Simulation summary

Formula & System & Method & Remark & Result \\
\hline
surface reaction MoO$_2$Cl$_2$* + Si* ⟶ MoO$_2$Cl* + SiCl* on the Mo(110) slab & - & harmonic transition-state theory on optB88-vdW//rev-vdW-DF2 & the same calculation in rev-vdW-DF2 missed its lab check on barriers; only an estimate, as no saddle converged & log10 of the site-normalized forward rate constant in s⁻¹ at unit coverages, 200 °C -2.2; log10 of the site-normalized forward rate constant in s⁻¹ at unit coverages, 300 °C 0.5; log10 of the site-normalized forward rate constant in s⁻¹ at unit coverages, 400 °C 2.3; base-10 logarithm of the per-site reverse rate constant in s⁻¹ at 300 °C and unit coverages 3.7 \\
reaction TiCl4* → TiCl3* + Cl* on Si-terminated C54-TiSi2(111) precovered with 5.9 Cl per nm² & 1.36 nm² cell & harmonic transition-state theory on rev-vdW-DF2 & this method missed its lab check on clean surfaces' barriers; the surface itself rearranges; the layer rearranges into a higher form than its reference, and a lower one may exist; may be too fast, as any rise to the separated fragments isn't counted & log10 of the rate constant of the forward reaction in s⁻¹ at 200 °C 6.1; log10 of the rate constant of the forward reaction in s⁻¹ at 300 °C 7.3; log10 of the rate constant of the forward reaction in s⁻¹ at 400 °C 8.2 \\
dissociation of adsorbed Al(CH$_3$) into adsorbed Al and CH$_3$ on the Rh(211) surface & - & harmonic transition-state theory on optB88-vdW//rev-vdW-DF2 & the same calculation in rev-vdW-DF2 missed its lab check on barriers & log10 of the rate constant of the forward reaction in s⁻¹ at 200 °C 7.7; log10 of the rate constant of the forward reaction in s⁻¹ at 300 °C 8.4; log10 of the rate constant of the forward reaction in s⁻¹ at 400 °C 8.9; base-10 logarithm of the per-site reverse rate constant in s⁻¹ at 300 °C and unit coverages 9.0 \\
the reaction H2* → 2 H* on N/Ti-terminated TiN(100) & - & harmonic transition-state theory on rev-vdW-DF2 & this method missed its lab check on barriers & log10 of the rate constant of the forward reaction in s⁻¹ at 200 °C 2.6; log10 of the rate constant of the forward reaction in s⁻¹ at 300 °C 4.2; log10 of the rate constant of the forward reaction in s⁻¹ at 400 °C 5.2; base-10 logarithm of the per-site reverse rate constant in s⁻¹ at 300 °C and unit coverages 9.9; log10 of the reactive sticking coefficient at 300 °C -9.1 \\
splitting of CCHCHCCHC* into co-products CCHCHC* and CHC* on the (0001) face of ruthenium & - & harmonic transition-state theory on rev-vdW-DF2 & this method missed its lab check on barriers & log10 of the rate constant of the forward reaction in s⁻¹ at 200 °C 2.3; log10 of the rate constant of the forward reaction in s⁻¹ at 300 °C 4.3; log10 of the rate constant of the forward reaction in s⁻¹ at 400 °C 5.7; base-10 logarithm of the per-site reverse rate constant in s⁻¹ at 300 °C and unit coverages 3.0 \\
the reaction CH3CH2C(O)CHCCHC* → CH3CH2C(O)CHCCC* + H* on Ir(211) & - & harmonic transition-state theory on rev-vdW-DF2 & this method missed its lab check on barriers & log10 of the rate constant of the forward reaction in s⁻¹ at 200 °C 4.3; log10 of the rate constant of the forward reaction in s⁻¹ at 300 °C 6.0; log10 of the rate constant of the forward reaction in s⁻¹ at 400 °C 7.2; base-10 logarithm of the per-site reverse rate constant in s⁻¹ at 300 °C and unit coverages 5.7 \\
MoOI* → MoI* + O* on the Si-terminated tetragonal MoSi$_2$(112) surface & - & harmonic transition-state theory on rev-vdW-DF2 & this method missed its lab check on barriers & log10 of the rate constant of the forward reaction in s⁻¹ at 200 °C 2.5; log10 of the rate constant of the forward reaction in s⁻¹ at 300 °C 4.3; log10 of the rate constant of the forward reaction in s⁻¹ at 400 °C 5.5; base-10 logarithm of the per-site reverse rate constant in s⁻¹ at 300 °C and unit coverages 4.3 \\
the reaction SiH2OCH3* → SiHOCH3* + H* on Si-terminated NbSi2(10-12) & - & harmonic transition-state theory on rev-vdW-DF2 & this method missed its lab check on barriers; the surface itself rearranges & log10 of the rate constant of the forward reaction in s⁻¹ at 200 °C 10.3; log10 of the rate constant of the forward reaction in s⁻¹ at 300 °C 10.9; log10 of the rate constant of the forward reaction in s⁻¹ at 400 °C 11.3; base-10 logarithm of the per-site reverse rate constant in s⁻¹ at 300 °C and unit coverages 7.8 \\